Computed values

## orthorhombic V3SrNSe4 [Pmmn, #59]
HSE results
net magnetic moment: 0.00 μB per atom

## orthorhombic NbBaRbO4 [P212121, #19]
G0W0@r2SCAN, before the exciton results
computed band gap by G0W0, before the exciton: 6.68 eV

## ScAl2N3 [P63mc]
r²SCAN results
volume: 11.0 Å³ per atom

## CdMn3Ti2O8 [C2221]
r2SCAN+U results
gain of a spin spiral over the lowest collinear order: 0.0 meV per magnetic atom
angle from collinear of the spiral's nearest spins that turn: 0.00 °
twist of the spin spiral: 0 ° per nm

## monoclinic TaN2 [C2/m, #12]
r²SCAN results
volume: 13.7 Å³ per atom

## monoclinic RuBiF7 [P21/c, #14]
r2SCAN+rVV10 results
formation energy: -2.28 eV per atom

## orthorhombic BiCrMg2 [Cmcm, #63]
r2SCAN+rVV10 results
density: 5.98 g/cm³
energy above competing phases: 73 meV/atom
cohesive energy: 2.60 eV/atom
states at Fermi level: 0.23 per eV per atom

## Mg4Nb2O9 [P-3c1], gap: HSE06, wavelength: 589, thickness: 500
r2SCAN with independent particles and HSE06's gap, at long wavelengths results
long-wave refractive index by independent particles: 1.96
long-wave birefringence by independent particles: 0.067